First-principles data

Crystal, Symmetry, Case, Theory, Volume [Å³ per atom]
FrAgCuPo2, I-4m2, -, r²SCAN+D3(BJ)-ATM+SOC, 33.1
ordered RbCl0.25Br0.75, Pm-3m, +2.4% uniaxial strain along [110], r2SCAN, 40.6
Cu2Ga, P-3m1, -, PBEsol+D3, 12.0
GaTi2Zn, I4/mmm, -, LDA, 14.5